Simulation summary

Calculations on an O atom (bonded to 2 Si at 1.64 to 1.70 Å with an angle of 102°; 3.6 Å from the defect's centre; 3.2 Å into the amorphous SiO2 from the electrode's outer plane) at Cl on O's site (2.0 Å into the amorphous SiO2 from the electrode's outer plane) in a stack of amorphous SiO2 between Mo(110) electrodes with 1.8 more O per nm² with LAK ΔSCF on r2SCAN geometries (remark: atoms' shifts narrowly missed their lab check; one small model of the interface; the stack has a lower, rebuilt form; includes a wider rearrangement of the stack; atoms move off their sites) yield a change in the same atom's O 1s binding energy on introducing the defect of -1.31 eV.
Calculations on wurtzite Al$_{0.67}$Sc$_{0.33}$N with 4.17% Mg on the cation sublattice and 4.17% O on the anion sublattice (zero external stress, random alloy modelled by one Al$_{30}$Sc$_{16}$Mg$_{2}$N$_{46}$O$_{2}$ SQS, no domain walls) with LDA (remark: the same calculation in r2SCAN+rVV10 missed its lab check) yield a piezo coefficient d33 of 48.8 pm/V, a piezo coefficient d31 of -16.7 pm/V, a piezo coefficient d15 of -2.3 pm/V and an effective piezoelectric coefficient d33,f of a clamped film along c of 19.99 pm/V.